Co2MnSi(110)/zinc selenide (110) Schottky contact by r2SCAN+rVV10 with HSE06 band edges (remark: this method failed a lab check: a barrier's change between two metals on one substrate) -> Schottky barrier Φ_n 0.134 eV, Schottky barrier Φ_p 2.21 eV